Computed values

Crystal; Symmetry; System; Method; Remark; Result
tetragonal zircon BiVO4; I41/amd; -; optB88-vdW; doubtful: it includes the strain energy of another functional's geometry; formation energy per atom -2.2 eV atom⁻¹
GaAlAg2S4; P2221; 2 + 2 superlattice; DFT (PBEsol); -; calculated E_g 1.3 eV